First-principles data

formula & symmetry & system & method & result & observed \\
\hline
BaNbIr6Si4 & P6/mmm & - & MACE-MPA-0 (machine-learned potential) & frequency of the lowest Γ-point optical mode (negative values denote imaginary frequencies) -97.69 cm^-1 & - \\
Mn$_2$OSe & R$\bar{3}$m & - & SevenNet-l3i5 (machine-learned potential) & frequency of the lowest Γ-point optical mode (negative values denote imaginary frequencies) 97.85 cm^-1 & - \\
BaCdC$_2$O$_6$ & R$\bar{3}$m & on the lattice of BaMgC2O6 & GGA-PBEsol & frequency of the lowest Γ-point optical mode (negative values denote imaginary frequencies) -101.2 cm^-1; mean clamped-ion dielectric constant 3.245; long-wavelength refractive index n$_∞$ averaged over polarisation directions 1.801; optical birefringence (extraordinary minus ordinary) -0.239 & - \\
Y3ReO8 & Cmcm & - & MACE-MPA-0 (machine-learned potential) & frequency of the lowest Γ-point optical mode (negative values denote imaginary frequencies) -75.37 cm^-1 & - \\
TaW$_2$ & Fmmm & -2.4% biaxial strain in the (001) plane & MACE-MPA-0 (machine-learned potential) & frequency of the lowest Γ-point optical mode (negative values denote imaginary frequencies) 115.3 cm^-1 & - \\
HfGeZr2S8 & P-42m & - & SevenNet-l3i5 (machine-learned potential) & frequency of the lowest Γ-point optical mode (negative values denote imaginary frequencies) 63.35 cm^-1 & - \\
ordered Sn$_{0.5}$Ge$_{0.25}$Si$_{0.25}$ & P$\bar{4}$m2 & at 4.5 GPa & PET-MAD-S 1.6 (machine-learned potential) & frequency of the lowest Γ-point optical mode (negative values denote imaginary frequencies) 41.08 cm^-1 & - \\
Au3Sb & P-6m2 & - & PET-OMat-S (machine-learned potential) & frequency of the lowest Γ-point optical mode (negative values denote imaginary frequencies) 34.16 cm^-1 & - \\
graphite (C) & P63/mmc & - & vdW-DF-cx & frequency of the lowest Γ-point optical mode (negative values denote imaginary frequencies) 59.69 cm^-1 & - \\
ordered Sc$_{0.25}$Al$_{0.75}$N & Pm$\bar{3}$m & +2% uniaxial strain along [110] & PET-MAD-S 1.6 (machine-learned potential) & frequency of the lowest Γ-point optical mode (negative values denote imaginary frequencies) 252.6 cm^-1 & - \\
tin antimonide (SnSb) & P4/mmm & +1.5% uniaxial strain along [110], other dimensions held & WC & frequency of the lowest Γ-point optical mode (negative values denote imaginary frequencies) 21.06 cm^-1 & - \\
In$_4$BSc$_3$N$_8$ & P3m1 & - & PET-OMat-S (machine-learned potential) & frequency of the lowest Γ-point optical mode (negative values denote imaginary frequencies) -311.0 cm^-1 & - \\
hexagonal close-packed elemental ruthenium & - & -0.8% biaxial strain in the (10-10) plane & PET-OMat-S (machine-learned potential) & frequency of the lowest Γ-point optical mode (negative values denote imaginary frequencies) 195.2 cm^-1 & - \\
wurtzite aluminium nitride & - & +1.5% biaxial strain in the (0001) plane & GGA-PBE & frequency of the lowest Γ-point optical mode (negative values denote imaginary frequencies) 241.9 cm^-1; mean clamped-ion dielectric constant 4.585 & unstrained AlN (P63mc): electronic permittivity 4.6 \\
full-Heusler FeCo$_2$In & - & at 3 GPa & PET-OMat-S (machine-learned potential) & frequency of the lowest Γ-point optical mode (negative values denote imaginary frequencies) 177.7 cm^-1 & - \\
L10 TiGa & P4/mmm & +2.4% uniaxial strain along [001], other dimensions held & MACE-MPA-0 (machine-learned potential) & frequency of the lowest Γ-point optical mode (negative values denote imaginary frequencies) 147.4 cm^-1 & - \\